DFT results

r²SCAN+SOC gives V_In (q = 0) (5-fold site) in CaPt2In7 (I4/mmm, tetragonal) (30-atom cell) a density of states within about 0.4 eV of the Fermi energy of 0.387 states/eV per atom.
HSE06 gives Au2CuIn2Sn (P-4m2, tetragonal) a density of states within about 0.4 eV of the Fermi energy of 0.313 states/eV per atom.
r²SCAN+rVV10 predicts that SrMg6Al2 (P4/mmm, tetragonal) has a density of states within about 0.4 eV of the Fermi energy of 0.414 states/eV per atom.
HSE06 predicts that a neutral Mo vacancy in TiNbMo2N4 (P-6m2) (32-atom cell) has a density of states within about 0.4 eV of the Fermi energy of 0.275 states/eV per atom.
HSE06 gives a neutral Sn-on-Pd antisite (site 2 of 2) in Pd3Sn (I4/mmm) (32-atom cell) a density of states within about 0.4 eV of the Fermi energy of 0.329 states/eV per atom.
r2SCAN gives Hf8InGa3C4 (Imm2, orthorhombic) a density of states within about 0.4 eV of the Fermi energy of 0.281 states/eV per atom and an enthalpy of mixing ΔH_mix from the P63/mmc end members Hf2GaC and Hf2InC of 7.046 meV atom⁻¹.
LDA gives Cd_Au (next to 10 Au and 2 Sc) in ScAu5 (P-62m, hexagonal) (1 in 30) a density of states within about 0.4 eV of the Fermi energy of 0.504 states/eV per atom.
HSE06 predicts that Al_As in ScPd5As (P4/mmm, tetragonal) (1 in 4) has a density of states within about 0.4 eV of the Fermi energy of 0.157 states/eV per atom.
PBEsol gives Cu_Ni (next to 4 Fe, 5 Ni and 3 Pt) in Fe3Co2Pt3Ni4 (Pm, monoclinic) (1 in 8) a density of states within about 0.4 eV of the Fermi energy of 0.840 states/eV per atom, a spin polarization P close to the Fermi level of -42.81 %, a total spin magnetic moment of the cell of 30.22 μ_B and a highest spin magnetic moment among all atomic sites of 2.913 μ_B.
PBEsol gives C substituting for N in GaAlNP (P-4m2) (1 in 8) a density of states within about 0.4 eV of the Fermi energy of 0.185 states/eV per atom.
LDA predicts that LaNiGe (P4/nmm, tetragonal) has a density of states within about 0.4 eV of the Fermi energy of 0.871 states/eV per atom.
LAK gives Pt2Pd6AsP (Cm, monoclinic) a density of states within about 0.4 eV of the Fermi energy of 0.441 states/eV per atom.
LDA gives Pb_Sn in WSnS2Se2 (P-6m2, hexagonal) (1 in 4) a density of states within about 0.4 eV of the Fermi energy of 0.338 states/eV per atom.
r²SCAN-L predicts that Na_Si in C40 tantalum disilicide (5.56% Na) has a density of states within about 0.4 eV of the Fermi energy of 0.294 states/eV per atom.
HSE06 gives Ni_Zr (q = 0) in ZrNi3Ge2Si2 (Pm, monoclinic) (32-atom cell) a density of states within about 0.4 eV of the Fermi energy of 0.354 states/eV per atom.
BEEF-vdW predicts that V_Sr (q = 0) (12-fold site) in Sr2Pd5P2 (P4/mmm, tetragonal) (36-atom cell) has a density of states within about 0.4 eV of the Fermi energy of 0.461 states/eV per atom.
WC predicts that V_Ni (q = 0) in SrNi2Al9 (P6/mmm, hexagonal) (24-atom cell) has a density of states within about 0.4 eV of the Fermi energy of 0.336 states/eV per atom.
PBEsol gives V_Hf (q = 0) (14-fold site) in Hf2Pd2Cu2InGa (P-4m2, tetragonal) (32-atom cell) a density of states within about 0.4 eV of the Fermi energy of 0.444 states/eV per atom.
r²SCAN+SOC predicts that Zn_Al in Hf2AlGe4 (P-4m2, tetragonal) (12.5% Zn) has a density of states within about 0.4 eV of the Fermi energy of 0.263 states/eV per atom.
BEEF-vdW predicts that Zn_Al in B2 cobalt monoaluminide (1 in 16) has a density of states within about 0.4 eV of the Fermi energy of 0.473 states/eV per atom.
r²SCAN-L gives Mg4Rh2AuCu (R-3m, rhombohedral) a density of states within about 0.4 eV of the Fermi energy of 0.379 states/eV per atom.
PBEsol gives N_i (q = 0) in aluminium (Al) (Fm-3m, cubic) (27-atom cell) (remark: doubtful: the k-mesh, or the interpolation on it, may be too coarse) a density of states within about 0.4 eV of the Fermi energy of 0.385 states/eV per atom.
OFR2 predicts that V_Ga (q = 0) (next to 2 N) in Ga5NAs4 (Imm2, orthorhombic) (30-atom cell) has a density of states within about 0.4 eV of the Fermi energy of 0.254 states/eV per atom.
PBEsol gives Hf_Y in YNiAl5 (P4/mmm, tetragonal) (25% Hf) a density of states within about 0.4 eV of the Fermi energy of 0.331 states/eV per atom.